{"compound": "B1 HfN", "system": "Ag_Hf defect, 1 of 27 replaced", "method": "r²SCAN+SOC", "remark": "doubtful: it includes the strain energy of another functional's geometry", "ΔE_sub [eV]": 4.40}